Calculated properties

compound; symmetry; case; method; remark; surface energy [J/m2]
gamma-CaP₂O₆(010) slab; -; -; DFT-r2SCAN; perhaps lowered by a distortion; 0.9
Cs4TiO4; P42/nmc; (110) surface; DFT-r2SCAN; -; 0.1
ScGe2; Cmcm; (010) surface; DFT-r2SCAN; -; 1.3
Bi₂TiO₅(110) slab; Cmc2₁, #36; -; DFT-r2SCAN; -; 0.8
CdIn3GeN5; C2221; (111) surface; DFT-r2SCAN; -; 1.7
ScW₂AlB₄(10-13) slab; P6₃/mmc, #194; -; DFT-r2SCAN; -; 2.7
HfGe11S24; P2; (12-3) surface; r2SCAN+rVV10; -; 0.7
CaRh₃Zn₂(11-21) slab; P6/mmm, #191; -; DFT-PBEsol; -; 1.5
K₃SbO(110) slab; P-1, #2; -; r2SCAN+rVV10; -; 0.4
Bi4GeS7; P-3m1; (0001) surface; r2SCAN+rVV10; -; 0.1
Ti₃Co₄Be₇Si(211) slab; Fm-3m, #225; without spin polarization; DFT-r2SCAN; -; 2.8
Ca₂₃HgSb₈(BO₃)₈(01-12) slab; P3m1, #156; -; DFT-r2SCAN; -; 0.9
Sc₂GeO₅(101) slab; P-1, #2; -; DFT-r2SCAN; -; 1.2
HfO2; Pca21; (111) surface; DFT-r2SCAN; -; 1.5
HfAuIn(100) slab; F-43m, #216; -; DFT-r2SCAN; -; 1.8
AgSn₃Te₄(110) slab; Pm-3m, #221; -; DFT-r2SCAN; -; 0.3